Within r²SCAN+rVV10, Cu2(SeH)Se (C2/m) is found to have a unscreened plasma energy of free electrons of 2.44 eV, a least unscreened plasma energy over polarisations of 2.05 eV, a lowest plasmon of 1.77 eV, a width of clear window above plasmon of 0.00 eV, a sunlight absorbed by an opaque piece of 65 % and a daylight through a 10 nm film of 80 %. Within r2SCAN, HfRhZnAl (F-43m) is found to have a unscreened plasma energy of free electrons of 1.92 eV, a lowest plasmon of 15.41 eV, an interband onset of 0.92 eV, a plasmonic quality −ε1/ε2 at 633 nm of 0.03, a sunlight absorbed by an opaque piece of 46 % and a daylight through a 10 nm film of 32 %. RhPd2Pt6 (C2/m) was studied in r2SCAN, where its unscreened plasma energy of free electrons equals 7.39 eV, its least unscreened plasma energy over polarisations equals 7.01 eV, its lowest plasmon equals 22.47 eV, its plasmonic quality −ε1/ε2 at 633 nm equals 1.5, its sunlight absorbed by an opaque piece equals 16 % and its daylight through a 10 nm film equals 19 %. Within r2SCAN, Pd4SbTe (Cmc21) is found to have a unscreened plasma energy of free electrons of 3.28 eV, a least unscreened plasma energy over polarisations of 2.11 eV, a lowest plasmon of 13.25 eV, a plasmonic quality −ε1/ε2 at 633 nm of 0.41, a sunlight absorbed by an opaque piece of 39 % and a daylight through a 10 nm film of 32 %. NiPtTe3 (R-3m) was studied in r²SCAN+rVV10, where its unscreened plasma energy of free electrons equals 3.37 eV, its least unscreened plasma energy over polarisations equals 2.07 eV, its lowest plasmon equals 18.79 eV, its plasmonic quality −ε1/ε2 at 633 nm equals 0.19, its sunlight absorbed by an opaque piece equals 40 % and its daylight through a 10 nm film equals 23 %. Within r2SCAN, Ce2WMoN6 (P21/c) is found to have a unscreened plasma energy of free electrons of 2.80 eV, a least unscreened plasma energy over polarisations of 2.61 eV, a lowest plasmon of 13.73 eV, a sunlight absorbed by an opaque piece of 55 %, a daylight through a 10 nm film of 31 % and a width of hyperbolic range of 0.00 eV. Within r2SCAN, BaMgGe2 (Pnma) is found to have a unscreened plasma energy of free electrons of 1.97 eV, a least unscreened plasma energy over polarisations of 1.36 eV, a lowest plasmon of 11.93 eV, a sunlight absorbed by an opaque piece of 55 %, a daylight through a 10 nm film of 27 % and a width of hyperbolic range of 0.00 eV. BaIr2GeB (I4mm) was studied in r2SCAN, where its unscreened plasma energy of free electrons equals 2.98 eV, its least unscreened plasma energy over polarisations equals 2.45 eV, its lowest plasmon equals 11.88 eV, its sunlight absorbed by an opaque piece equals 57 %, its daylight through a 10 nm film equals 37 % and its width of hyperbolic range equals 0.00 eV.